Compound; Symmetry; System; experiment; Theory; Remark; Result
O₆SnSr₂Ti; P4/mmm; +3.38% shear strain between [001] and [100]; -; TPSS; doubtful; effective mass of electrons 1.83 mₑ
CoNiAl5; Cm; -; -; PBEsol; -; electronic density of states near the Fermi level (within about 0.2 eV) 0.520 states/eV per atom
Al₅AsP₄; I-4; -; -; WC; doubtful; effective mass of electrons 0.31 mₑ
C₂HfSi; R3m; -; -; SCAN; doubtful; m_h* (harmonic average over directions) 1.281 mₑ
Mo₃TaW₂; Pm; -; -; r2SCAN; -; electronic density of states near the Fermi level (within about 0.2 eV) 0.414 states/eV per atom
6H-CSi; P6₃mc; started as P63mc; "Debye temperature 1200 K (6H, 300 K); CSi (phase not stated): transverse speed of sound 7.6 km/s (ceramic, 1.8% porosity)"; PBEsol; -; "transverse sound velocity v_t of the polycrystalline aggregate 7.594 km/s; θ_D from elastic constants 1141 K"
MgO₂Zn; Pm; -; -; PBEsol; -; effective mass of electrons 0.25 mₑ
In2Al2S5O; C2; +1% uniaxial strain along [100]; -; PBEsol; -; calculated band-gap energy 0.71 eV
F₃OV; P2₁/c; -; -; SCAN; doubtful: it includes the strain energy of another functional's geometry; formation energy -2.84 eV/atom
GeO₄Si; Cmmm; -; -; PBE; -; bulk elastic modulus 227 GPa
L12 InNi₃; -; -; -; PBEsol; without LO-TO splitting; highest Γ-point phonon frequency 257 cm⁻¹
double perovskite LiO₆ReSr₂; Fm-3m; -; -; MACE-MPA-0 (machine-learned potential); -; "longitudinal sound speed in the polycrystalline material 5.046 km/s; transverse sound velocity v_t of the polycrystalline aggregate 2.786 km/s; θ_D from elastic constants 398.3 K"